Computed values

r²SCAN+D3(BJ) predicts that LaIBr2 in Cmc21, no. 36 (-1% uniaxial strain along [100]) has a strain energy of 0.529 meV/atom and a longitudinal stress in uniaxial tension (+) or compression (−) of -0.490 GPa.
r²SCAN+D3(BJ) gives Hf2GeS4Se2 in Cm, no. 8 (-1% uniaxial strain along [010]) a strain energy of 0.986 meV/atom and a longitudinal stress in uniaxial tension (+) or compression (−) of -1.362 GPa.
r²SCAN+SOC gives ScIrRhAl in I-4m2 a calculated band gap of 0.0 eV.
PBEsol gives Zn3Rh2PtZr3 in P-62m, no. 189 (remark: without LO-TO splitting) a highest phonon wavenumber at q = 0 (without LO–TO splitting) of 220 cm^-1.
PET-OMat-S (machine-learned potential) gives NbW3CN3 in P3m1 (remark: without LO-TO splitting) a highest phonon wavenumber at q = 0 (without LO–TO splitting) of 709 cm^-1.
r²SCAN predicts that TiRu2HfO8 in Cmmm, no. 65 has a bulk modulus K of 243 GPa.
PBEsol predicts that GaLuRb2Cl6 in R-3, no. 148 (remark: doubtful: the cell is unstable against strain in DFT) has an elastic modulus C11 of 29.38 GPa, an elastic modulus C12 of 23.18 GPa, an elastic modulus C13 of 13.46 GPa, an elastic modulus C33 of 19.71 GPa and an elastic modulus C44 of -8.53 GPa.
r²SCAN gives Ga3InN4 in P-4m2, no. 115 (+1.5% uniaxial strain along [100]) a strain energy of 2.072 meV/atom and a longitudinal stress in uniaxial tension (+) or compression (−) of 3.633 GPa.